{"formula": "TiSSe", "sg": "P3m1", "case": "2D sheet, number of layers: 2", "xc": "vdW-DF", "DOS near EF (about ±0.2 eV) [states/eV per atom]": 0.220}
{"formula": "RuAl₂", "sg": "P3̄m1", "xc": "PBE", "DOS near EF (about ±0.2 eV) [states/eV per atom]": 0.602}
{"formula": "white tin (Sn)", "case": "(001) slab, slab thickness = 11.1 Å", "xc": "LDA (VWN)", "remark": "doubtful", "DOS near EF (about ±0.2 eV) [states/eV per atom]": 0.469}
{"formula": "ScIn₃C₃", "sg": "P6̄m2", "xc": "r²SCAN", "DOS near EF (about ±0.2 eV) [states/eV per atom]": 0.648}
{"formula": "Nb₂AlC MAX phase", "case": "(101̄0) slab, slab thickness = 10.8 Å", "xc": "PBE", "DOS near EF (about ±0.2 eV) [states/eV per atom]": 0.601}
{"formula": "β-AuSe", "case": "(010) slab, slab thickness = 5.6 Å", "xc": "PBEsol", "DOS near EF (about ±0.2 eV) [states/eV per atom]": 0.442}
{"formula": "B2 W₀.₅Mo₀.₅", "sg": "Pm3̄m", "xc": "LDA", "DOS near EF (about ±0.2 eV) [states/eV per atom]": 0.535, "average vF [10⁵ m/s]": 6.314}
{"formula": "HfTe₂", "sg": "P3̄m1", "case": "2D sheet, number of layers: 5", "xc": "PW91", "DOS near EF (about ±0.2 eV) [states/eV per atom]": 0.294}
{"formula": "TiNbC₂", "sg": "P4/mmm", "xc": "PBEsol", "DOS near EF (about ±0.2 eV) [states/eV per atom]": 0.317, "average vF [10⁵ m/s]": 6.282}
{"formula": "CaCo2Ge2", "sg": "I4/mmm", "case": "(101) surface, 11.1 Å film", "xc": "optB86b-vdW", "DOS near EF (about ±0.2 eV) [states/eV per atom]": 0.697}
{"formula": "CaMnSi", "sg": "P4/nmm", "case": "(100) slab, slab thickness = 5.9 Å", "xc": "LDA", "DOS near EF (about ±0.2 eV) [states/eV per atom]": 0.894, "near-EF spin polarization [%]": 3.33, "maximum local spin moment [μB]": 2.072}
{"formula": "ZrTa2C3", "sg": "P-3m1", "xc": "PBEsol", "DOS near EF (about ±0.2 eV) [states/eV per atom]": 0.290}
{"formula": "WAs2", "sg": "C2/m", "case": "(100) surface, 4.0 Å film", "xc": "PBEsol", "DOS near EF (about ±0.2 eV) [states/eV per atom]": 0.585}
{"formula": "hcp Ru", "sg": "P63/mmc", "xc": "PBEsol", "DOS near EF (about ±0.2 eV) [states/eV per atom]": 0.791, "average vF [10⁵ m/s]": 6.595}
{"formula": "SrLaCuO4", "sg": "I4mm", "case": "(100) surface, 7.6 Å film", "xc": "r²SCAN", "DOS near EF (about ±0.2 eV) [states/eV per atom]": 0.250}
{"formula": "Mg₂AuCd", "sg": "Fm3̄m", "case": "(110) slab, slab thickness = 7.1 Å", "xc": "RPBE", "DOS near EF (about ±0.2 eV) [states/eV per atom]": 0.381}
{"formula": "Ag₂CuSn", "sg": "P2₁/m", "case": "(010) slab, slab thickness = 6.9 Å", "xc": "r²SCAN", "remark": "doubtful", "DOS near EF (about ±0.2 eV) [states/eV per atom]": 0.317}
{"formula": "NbWS3Se", "sg": "C2/m", "case": "sheet, 2 layers", "xc": "PBE+D3(BJ)", "DOS near EF (about ±0.2 eV) [states/eV per atom]": 0.554}
{"formula": "CoWP", "sg": "Pnma", "case": "(010) slab, slab thickness = 3.8 Å", "xc": "r²SCAN", "DOS near EF (about ±0.2 eV) [states/eV per atom]": 0.902}
{"formula": "HfZrNbN₃", "sg": "P3m1", "case": "(112̄0) slab, slab thickness = 4.8 Å", "xc": "r²SCAN", "DOS near EF (about ±0.2 eV) [states/eV per atom]": 0.462}
{"formula": "ZrGe", "sg": "Pnma", "case": "(100) slab, slab thickness = 14.0 Å", "xc": "PBE", "DOS near EF (about ±0.2 eV) [states/eV per atom]": 0.518}
{"formula": "HfWO₄", "sg": "P4/mmm", "case": "(101) slab, slab thickness = 11.5 Å", "xc": "LDA", "DOS near EF (about ±0.2 eV) [states/eV per atom]": 0.571}
{"formula": "1T-PtSSe", "case": "2D sheet, number of layers: 5", "xc": "PBE+D3(BJ)", "remark": "doubtful", "DOS near EF (about ±0.2 eV) [states/eV per atom]": 0.172}
{"formula": "Heusler TiFe2Sn", "sg": "Fm-3m", "case": "(110) surface, 4.2 Å film", "xc": "WC", "remark": "doubtful", "DOS near EF (about ±0.2 eV) [states/eV per atom]": 1.604}
{"formula": "Ta₃CN₂", "sg": "Amm2", "case": "(010) slab, slab thickness = 4.6 Å", "xc": "PBEsol", "DOS near EF (about ±0.2 eV) [states/eV per atom]": 1.045}
{"formula": "CoAl₂", "sg": "I4/mmm", "case": "(001) slab, slab thickness = 16.6 Å", "xc": "r²SCAN", "DOS near EF (about ±0.2 eV) [states/eV per atom]": 0.643}
{"formula": "Si2CGe", "sg": "R3m", "xc": "PBE+D3(BJ)", "DOS near EF (about ±0.2 eV) [states/eV per atom]": 0.080}
{"formula": "CoPt2Cu", "sg": "Pmmm", "xc": "PBEsol", "DOS near EF (about ±0.2 eV) [states/eV per atom]": 0.893, "average vF [10⁵ m/s]": 3.445, "near-EF spin polarization [%]": -56.61, "maximum local spin moment [μB]": 1.989}
{"formula": "TaTiSi₂", "case": "thin film exposing the (100) face, film thickness ~10 Å, plane indexed on the ordered lattice", "xc": "LDA", "DOS near EF (about ±0.2 eV) [states/eV per atom]": 0.636}
{"formula": "AlCu", "case": "thin film exposing the (112̄0) face, thickness of about 10 Å, with substitution of the outermost Al by In", "xc": "LDA+SOC", "DOS near EF (about ±0.2 eV) [states/eV per atom]": 0.386}
{"formula": "L12 CdPt₃", "xc": "PBEsol", "DOS near EF (about ±0.2 eV) [states/eV per atom]": 0.904, "average vF [10⁵ m/s]": 4.376}
{"formula": "Fe₄Co", "sg": "I4/m", "case": "(110) slab, slab thickness = 13.5 Å", "xc": "BLYP", "DOS near EF (about ±0.2 eV) [states/eV per atom]": 0.691, "near-EF spin polarization [%]": -43.31, "maximum local spin moment [μB]": 3.062}